Computed values

1. monoclinic Al5Rh2Ti (#8): DFT (r2SCAN) average of the 11 shortest interatomic distances from the Rh site 2.722 angstrom